Computed values

ordered Sn₀.₂₅Ge₀.₇₅ (R3m), biaxial ε∥ = +1%, (0001) plane by SevenNet-l3i5 (machine-learned potential) => mean atomic volume 26.6 Å³ per atom
MgMnPt₂ (Pmmm) by SevenNet-0 (machine-learned potential) => formation energy per atom -0.59 eV/atom
K₂TeBr₄I₂ (I4/mmm) by PET-OMAD-S+D3(BJ) (machine-learned potential) => formation energy per atom -1.20 eV/atom
ordered Mg₀.₅Zn₀.₅S₀.₅Se₀.₅ (P4̄m2) by PET-OMat-S (machine-learned potential) => mean atomic volume 23.4 Å³ per atom
Sr4In6O12Te (I-43m) by DFT-r2SCAN => me* 0.41 m₀
ordered Cs₂PtSTe₀.₅Se₀.₅ (Cm) by DFT-r2SCAN => min. optical phonon freq. at Γ (imag. as negative) 35.08 cm⁻¹, mean electronic dielectric constant ε∞ 5.545, polarization-averaged long-wavelength refractive index 2.355
ScZrV₂Bi₂ (I4mm) by SCAN+rVV10 => mean atomic volume 20.2 Å³ per atom
Zr₂CoSi₂ (C2/m), -2% [100] uniaxial strain by AM05 => density of states within about 0.2 eV of the Fermi energy 0.699 states/eV per atom
Sc₂InBN₄ (Pm) by DFT-r2SCAN => formation energy per atom -0.97 eV/atom
SrPdIrGe₂ (I4̄m2) by PET-OMat-S (machine-learned potential) => mean atomic volume 20.0 Å³ per atom
ScPdZn (Cmcm) by DFT-PBEsol => formation energy per atom -0.72 eV/atom
SrRuIrS6 (P312) by SevenNet-l3i5 (machine-learned potential) => mean atomic volume 19.7 Å³ per atom
R-diniobium pentoxide (C2/m), -1% [001] uniaxial strain by DFT-PBEsol => static dielectric constant 31.4 [measured: unstrained Nb2O5 (amorphous): static permittivity = 41.4 (ac value)]
TiCr₃ (Immm) by DFT-r2SCAN => min. optical phonon freq. at Γ (imag. as negative) 211.8 cm⁻¹
ordered Ba₀.₂₅Sr₀.₅Ca₀.₂₅Te (P2/m), biaxial ε∥ = +1%, (100) plane by DFT-r2SCAN => calculated direct gap Eg,dir 2.023 eV
LaPdP (F4̄3m) by B1WC => calculated VBM–CBM gap 1.32 eV
Nb₆CN₂ (P312) by DFT (LDA) => mean atomic volume 13.2 Å³ per atom
Ba2InO3Br (P4/nmm), +1% biaxial strain in the (001) plane by PET-OMat-S (machine-learned potential) => E_strain 1.433 meV/atom, mean biaxial stress (tension positive) 1.146 GPa
Zr₅Ru₃ (P4/mmm), -0.75% [110] uniaxial strain by DFT-r2SCAN => mean atomic volume 18.6 Å³ per atom
Na₂TlNbO₄ (I4̄2m), biaxial ε∥ = -2%, (001) plane by DFT-r2SCAN => mean atomic volume 16.5 Å³ per atom
KO2F2 (C2/m) by DFT-PBEsol => mean distance d_avg of the 6 nearest atoms from the K site 2.618 Å
ordered GaP₀.₆As₀.₄ (I4̄m2) by DFT-PBEsol => C33 124.0 GPa, C44 62.25 GPa, Hill-averaged Poisson ratio 0.242, Vickers hardness HV from an empirical formula 7.399 GPa, longitudinal sound velocity vl (polycrystalline) 5.557 km s⁻¹, transverse wave speed cT in a polycrystalline solid 3.243 km s⁻¹
BaCaMo4O8 (Amm2), +3.6% uniaxial strain along [001], other dimensions held by MS-B86bl => calculated VBM–CBM gap 0.00 eV
CaAgO₂ (C2/m) by DFT-HSE06 => mean atomic volume 13.6 Å³ per atom